Calculated properties

detailed balance with unit sticking on optB88-vdW//rev-vdW-DF2 run on Al(hfac)Cl2 adsorbed on Al-terminated θ-CuAl2(001), hfac: hexafluoroacetylacetonate (remark: the same calculation in rev-vdW-DF2 missed its lab check on binding energies) finished: log10(k_d/s⁻¹) for desorption at 200 °C = -11.2, log10(k_d/s⁻¹) for desorption at 300 °C = -6.0, log10(k_d/s⁻¹) for desorption at 400 °C = -2.3
DLPNO-CCSD(T)/CBS//B3LYP-D4 plus ωB97M-V/SMD solvation run on Si–N scission reaction between F⁻ and a water-solvated silicon nitride cluster (Si(NH2)(OH)2-NHSiH3), microsolvated by 3 extra waters, 1 mol/L etchant, associative route (remark: this method missed its lab check; ωB97M-V's Si-N barriers are far below those from measured etch rates) finished: Gibbs energy of activation at 25 °C taken as the largest increase from the reactants or any preceding minimum = 72.7 kJ mol⁻¹, log10 of the reaction rate per bond in 1/s from the Eyring equation at 25 °C with 1 M etchant = 0.1
r²SCAN+rVV10 run on W(NtBu)2(NMe2)2 adsorbed on bare Ir(111), not dissociated, surface concentration 0.63E14 cm-2 finished: shortest bond length between an W atom of the adsorbate and an Ir atom of the surface = 2.61 Å, shortest bond length between an N atom of the adsorbate and an Ir atom of the surface = 2.13 Å, largest change in d(W–N) from the free to the adsorbed molecule = 0.254 Å, largest change in d(C–N) from the free to the adsorbed molecule = 0.060 Å, largest change in d(C–H) from the free to the adsorbed molecule = 0.016 Å
harmonic transition-state theory on RPBE//rev-vdW-DF2 run on step in which adsorbed MoF6 and adsorbed B react to give adsorbed MoF5 and adsorbed BF on Mo(321) (remark: only an estimate, as no saddle converged; a reactant or product has no intact minimum) finished: log10 of the site-normalized backward rate constant in s⁻¹ at unit coverages, 300 °C = -14.7